DFT-r2SCAN predicts that the (10-10) surface of Y2MnGa3 (P63/mmc) (14.3 Å film) has a calculated bandgap of 0.00 eV.
DFT-r2SCAN predicts that the (10-10) surface of PbSnSSe (R-3m) (3.6 Å film) has a calculated bandgap of 0.99 eV.
HSEsol gives AgTbTe2 (P-42_1m) (remark: not the ground state; doubtful) a calculated bandgap of 1.38 eV.
HSE12s gives a (110)-oriented surface of ThCs2H2S4 (P-1) (9.8 Å thick) a calculated bandgap of 3.57 eV.
DFT-HSE06 predicts that a (001)-oriented surface of Bi4ScMg2Ba2 (C2/m) (21.6 Å thick) has a calculated bandgap of 0.00 eV.
DFT-r2SCAN predicts that InRh2Hf2 (P4/mbm) has a calculated bandgap of 0.00 eV.
DFT-HSE06 gives a (110)-oriented surface of TaTiMg (P4/nmm) (4.6 Å thick) a calculated bandgap of 0.00 eV.
DFT-PBEsol predicts that Cu2NiCo (R3m) has a calculated bandgap of 0.00 eV.
vdW-DF2 gives a (10-10)-oriented surface of Fe3V2Si (P6_3/mmc) (12.0 Å thick) (remark: doubtful) a calculated bandgap of 0.00 eV.
WC gives the (110) surface of SiN2 (Pa-3) (4.7 Å film) a calculated bandgap of 0.21 eV.
BLYP gives a (0001)-oriented surface of AlPdMg2 (P6_3/mmc) (4.3 Å thick) a calculated bandgap of 0.00 eV.
GW (G0W0 from r2SCAN) gives zinc blende aluminum phosphide (F-43m) a calculated bandgap of 2.55 eV. As measured, it has a band gap of 2.43 eV (zinc blende, 298 K).
optB88-vdW gives a (11-20)-oriented surface of Mo3TaC2N2 (P-6m2) (5.8 Å thick) a calculated bandgap of 0.00 eV.
HSEsol gives a (010)-oriented surface of VCa2O4 (Pbam) (13.7 Å thick) a calculated bandgap of 3.08 eV.
DFT-HSE06 gives Lu2Rh5B4 (Fmmm) a calculated bandgap of 0.00 eV.
HSE12s predicts that Ir2HfSc (Immm) has a calculated bandgap of 0.00 eV.